YSnF$_{7}$ (P2$_{1}$/c, monoclinic), point defect F$_{i}$, in the growth limit that most favours this defect | r2SCAN with HSE06 band edges | formation energy with the Fermi level at midgap: 0.42 eV